formula & space group & system & functional & density of states within about 0.2 eV of the Fermi energy [states/eV per atom] \\
\hline
Pd$_{8}$AuIn$_{2}$ & C2/m, #12 & (001) facet, 6.0 Å thin film & r²SCAN+SOC & 0.718 \\
Nb$_{8}$V$_{2}$Mo & C2/m, #12 & (001) facet, 10.6 Å thin film & r²SCAN+D3(BJ) & 1.261 \\
Sc4AgIn2Ga & R-3m & - & r²SCAN & 0.795 \\
NbCu2 & I4/mmm & (100) surface, 6.8 Å film & vdW-DF3-opt2 & 0.816 \\